crystal & system & method & remark & band center of the lowest Ti d-derived CB state above the valence-band maximum [eV] & E_min(Ti d, CB) − E_VBM [eV] & upper edge of the lowest Ti d-derived band in the conduction band, above the VBM [eV] & filling fraction of the lowest-lying Ti d state in the conduction band [%] & Ti weight of the lowest Ti d level in the conduction band [%] \\
\hline
Zn2SnO4 (P4122) doped to 3.1×10²¹ cm⁻³ with Ti on the Sn sublattice (25% of sites) & periodically repeated neutral dopants, lattice constants fixed at the undoped r2SCAN values, no SOC & LAK on r2SCAN geometries & not checked against measurements & 3.72 & 3.46 & 3.97 & 0.0 & 83 \\